DFT results

We ran r²SCAN+DMFT at 600 K with a fixed double counting on C15 Co2Hf (Fd-3m) and found that its resistivity change with the assumed scattering rate scaled by 0.1 is 81 %.
We ran r²SCAN+DMFT at 600 K with a fixed double counting on CaTm3Mn4Si4 (calcium thulium manganese silicide) (P4mm) and found that its resistivity change with the assumed scattering rate scaled by 0.1 is 2 %, its thermoelectric power factor S²σ of the paramagnetic phase at 600 K from DMFT is 0.1 μW/(cm K²) and its electronic contribution to the thermal conductivity of the paramagnetic phase at 600 K (DMFT) is 5.7 W/m-K.
When NbMn3Ni12 (P4/mmm) is calculated with r²SCAN+DMFT at 600 K with a fixed double counting, the resistivity change with the assumed scattering rate scaled by 0.1 is 15 %, the thermoelectric power factor S²σ of the paramagnetic phase at 600 K from DMFT is 6.3 μW/(cm K²) and the electronic contribution to the thermal conductivity of the paramagnetic phase at 600 K (DMFT) is 12.2 W/m-K.
We ran r²SCAN+DMFT at 600 K with a fixed double counting on Mn2Ga3 (P-3m1) (double counting: fixed, bands: r2scan, kelvin: 600) and found that its resistivity change with the assumed scattering rate scaled by 0.1 is 1 %, its thermoelectric power factor S²σ of the paramagnetic phase at 600 K from DMFT is 0.0 μW/(cm K²) and its electronic contribution to the thermal conductivity of the paramagnetic phase at 600 K (DMFT) is 7.8 W/m-K.
We ran r²SCAN+DMFT at 600 K with a fixed double counting on Co2VSi (Fm-3m) and found that its resistivity change with the assumed scattering rate scaled by 0.1 is 50 %.
When LaMn6Ge6 (Cmmm) is calculated with r²SCAN+DMFT at 600 K with a fixed double counting, the resistivity change with the assumed scattering rate scaled by 0.1 is 1 %, the thermoelectric power factor S²σ of the paramagnetic phase at 600 K from DMFT is 0.3 μW/(cm K²) and the electronic contribution to the thermal conductivity of the paramagnetic phase at 600 K (DMFT) is 6.3 W/m-K.
We ran r²SCAN+DMFT at 600 K with a fixed double counting on Fe4AlGe (C2/m) and found that its resistivity change with the assumed scattering rate scaled by 0.1 is 8 %, its thermoelectric power factor S²σ of the paramagnetic phase at 600 K from DMFT is 0.0 μW/(cm K²) and its electronic contribution to the thermal conductivity of the paramagnetic phase at 600 K (DMFT) is 12.5 W/m-K.
We ran r²SCAN+DMFT at 600 K with a fixed double counting on Fe5Co6Ga intermetallic (Immm) and found that its resistivity change with the assumed scattering rate scaled by 0.1 is 5 %, its thermoelectric power factor S²σ of the paramagnetic phase at 600 K from DMFT is 0.8 μW/(cm K²) and its electronic contribution to the thermal conductivity of the paramagnetic phase at 600 K (DMFT) is 12.4 W/m-K.
We ran r²SCAN+DMFT at 600 K with a fixed double counting on BFe6Si2 (P-62m) and found that its resistivity change with the assumed scattering rate scaled by 0.1 is 6 % and its electronic contribution to the thermal conductivity of the paramagnetic phase at 600 K (DMFT) is 11.5 W/m-K.
When B2 MnZn (Pm-3m) (j: 0.5, double counting: fixed, bands: r2scan, kelvin: 600) is calculated with r²SCAN+DMFT at 600 K with J = 0.5 eV and a fixed double counting, the resistivity change with the assumed scattering rate scaled by 0.1 is 6 %, the thermoelectric power factor S²σ of the paramagnetic phase at 600 K from DMFT is 0.0 μW/(cm K²) and the electronic contribution to the thermal conductivity of the paramagnetic phase at 600 K (DMFT) is 7.9 W/m-K.
When Fe3Co4Ge (iron cobalt germanide) (P4/mmm) is calculated with r²SCAN+DMFT at 600 K with a fixed double counting, the resistivity change with the assumed scattering rate scaled by 0.1 is 6 %, the thermoelectric power factor S²σ of the paramagnetic phase at 600 K from DMFT is 1.7 μW/(cm K²) and the electronic contribution to the thermal conductivity of the paramagnetic phase at 600 K (DMFT) is 11.6 W/m-K.
We ran r²SCAN+DMFT at 600 K with a fixed double counting on FeCo2B (Pnma) and found that its resistivity change with the assumed scattering rate scaled by 0.1 is 7 %, its thermoelectric power factor S²σ of the paramagnetic phase at 600 K from DMFT is 0.1 μW/(cm K²) and its electronic contribution to the thermal conductivity of the paramagnetic phase at 600 K (DMFT) is 15.0 W/m-K.